According to GGA-PBEsol, neutral v_{F} in orthorhombic Ca3SnF2 (No. 63) (24-atom cell) has a net spin moment of the cell of 1 μB and a largest spin moment on one atom of 0.043 μB.

At the GGA-PBEsol level, PtNi6Zn2 (C2/m) shows a volume of 11.4 Å³ per atom.

According to r²SCAN, the (010) surface of Cs2Al2P2S (C2/m) (5.9 Å film) has an ionization energy of 3.82 eV.

At the mBEEF level, rhombohedral Pb2Cd2SnSe5(100) surface (No. 166) (10.7 Å film) (remark: doubtful: it includes the strain energy of another functional's geometry) shows a surface energy of 0.32 J/m².